Compound; Symmetry; Method; Result
TaW2Mo3; P4/mmm; DFT (r2SCAN); "electric field gradient Vzz at Ta 3.75 ×10²¹ V/m²; quadrupole asymmetry parameter for tantalum 0.00; magnitude of e²qQ/h at the Ta site 287 MHz; max. NQR freq. (Ta) 61.6 MHz; electric field gradient Vzz at W -2.33 ×10²¹ V/m²; quadrupole asymmetry parameter for tungsten 0.00"
monoclinic CaY₂Cu₄Ga₂; C2/m; DFT (r2SCAN); worst-axis resistivity scaling figure of merit ρ0 × λ 28.2 ×10⁻¹⁶ Ω m²
cubic Ca₄As₂Se; Fd3̄m; r2SCAN+rVV10; valence-band separation Ev1 − Ev2 0.00 eV
trigonal Y₃N₂S; P3̄m1; DFT (r2SCAN); "L* value 40; redness (a*) 20; b* value -1; CIELAB chroma C* 20"
tetragonal La₄Co₂Rh; I4̄2d; DFT (r2SCAN); "⟨V_Bader⟩(La) 24.0 Å³; ⟨V_Bader⟩(Co) 23.8 Å³; ⟨V_Bader⟩(Rh) 27.9 Å³"
monoclinic Eu₃Ga₂As₄; C2/c; r2SCAN+rVV10; "Ga–As nearest-neighbor distance 2.45 Å; Eu–As nearest-neighbor distance 2.96 Å"
hexagonal ordered SrCuSb₀.₅P₀.₅; P6̄m2; DFT (r2SCAN); "Drude plasma frequency 0.92 eV; Fermi-surface rms average of vF 2.64 ×10⁵ m/s; product of resistivity and mean free path 183 ×10⁻¹⁶ Ω m²; lowest plasma frequency ωp 0.36 eV; maximum plasma frequency 1.10 eV; ρλ product along the best axis 134 ×10⁻¹⁶ Ω m²"
trigonal Ba₃SeS₂; P3̄m1; hybrid DFT (HSE06); "calculated minimum vertical gap between the valence and conduction bands 3.12 eV; calculated Eg^SOC 2.84 eV"